DFT results

[LDA] Ba₂GaSbO₆ [Fm3̄m, no. 225]: volume per atom = 12.7 A^3/atom
[GLLB-SC] BeZnTe₂ [Cm, no. 8]: me* = 0.43 mₑ
[MS-PBEl] ordered AuNiAs₀.₅P₀.₅ [P4mm, no. 99] (remark: doubtful: it includes the strain energy of another functional's geometry): E_f = -0.04 eV atom⁻¹
[r2SCAN+D3(BJ)] MgAcGeBr [R3̄m, no. 166], P = 1 GPa: lattice parameter along the a axis = 4.530 Å, c-axis length = 40.06 Å, crystal density = 5.652 g/cm³, mean nearest-neighbour distance = 2.946 Å, shortest Mg–X distance (X in the first shell) = 2.740 Å, d_max from Mg to its first coordination shell = 2.771 Å
[r²SCAN] SrSc₃Zn₂ [P4/mmm, no. 123]: density of states within about 0.2 eV of the Fermi energy = 1.160 states/eV per atom, isotropically averaged Drude plasma energy = 3.190 eV, in-plane Drude plasma frequency = 3.333 eV, orientation-averaged ρλ product = 14.25 10⁻¹⁶ Ω m², ρλ figure of merit for basal-plane transport = 12.99 10⁻¹⁶ Ω m², bulk resistivity × MFP, c direction = 17.69 10⁻¹⁶ Ω m²
[PET-OMAD-S (machine-learned potential)] La2AsSe [P4/mmm]: polycrystalline shear modulus in the Voigt-Reuss-Hill approximation = 19.71 GPa, isotropic Young's modulus in the Voigt–Reuss–Hill (VRH) scheme = 54.25 GPa, stiffness matrix element C11 = 100.0 GPa, stiffness matrix element C12 = 89.42 GPa, stiffness matrix element C13 = 27.93 GPa, stiffness matrix element C33 = 168.4 GPa
[HSE06] LuYInGa [P4mm] (remark: doubtful: it includes the strain energy of another functional's geometry): E_f = -0.57 eV atom⁻¹
[WC] BaRu₂Sn [R3̄m, no. 166]: density of states within about 0.2 eV of the Fermi energy = 0.982 states/eV per atom, Fermi velocity averaged over the Fermi surface = 2.493 10⁵ m/s, spin polarization P close to the Fermi level = -9.30 %, largest atomic spin magnetic moment = 0.431 μB